First-principles data

## Ru3Cr(0001) slab in P6_3/mmc, no. 194, 8.4 Å film
LDA+SOC results
work function Φ: 5.12 eV

## GaInBAs3 in P1, no. 1, neutral indium vacancy (site 2 of 2), 24-atom cell, from the pure elements
AM05 results
remark: doubtful: it includes the strain energy of another functional's geometry
ΔEf: 1.58 eV